First-principles data

* Si: silicon with 1 H added and 2 Si removed, in charge state −1, structure af26fe: our DFT code (PBEsol) energy relative to the initial configuration 0.00 eV
* trigonal CsRb2BiV2O8 (space group P-3m1, #164): DFT-r2SCAN formation energy from the elements -2.32 eV/atom
* Pb in Ir at 150 °C and +0.3 GPa: VASP (PBE) (remark: positive pressure is hydrostatic tension) solute–vacancy binding energy 0.646 eV, exchange barrier 0.365 eV, impurity relaxation volume 7.63 Å³, log₁₀ D_solute (cm²/s) -37.09
* ballistically displaced Zn in GaP subjected to +1.5% strain: VASP (LDA) displacement energy Ed 6.45 eV, threshold electron energy for displacement 165 keV, Frenkel pair energy 4.20 eV, energy barrier for return 0.241 eV
* tetragonal AgGaSnS4 (space group I-4, #82): DFT-HSE06 theoretical band-gap energy 2.59 eV
* surface with HO–Si(O)(O)–O–Si–CH3 dimers under +0.5% strain: Quantum ESPRESSO (PBE, equivalent core) O 1s XPS peak shift 1.00 eV, Si 2p XPS shift of the right-hand atom 1.33 eV
* orthorhombic Cs2PdP2 (space group Cmcm, #63): DFT-HSE06 theoretical band-gap energy 1.50 eV
* PbHg(BO3)2 (space group R-3), (10-14) surface: r2SCAN+rVV10 semi-local DFT ionization potential (IP) 7.17 eV, EA (semi-local DFT) 6.10 eV